Q: What does HSE06 on r2SCAN+rVV10 geometries give for antipolar orthorhombic (Pbca) ZrO2 with Sc on 6.25% of the cation sites and Mo on 3.12% of the cation sites (stress-free, one quasi-random Zr29Sc2MoO64 cell) (remark: not checked against measurements)?
A: The energy above the polar orthorhombic phase (Pca2_1) is -2.4 meV per formula unit.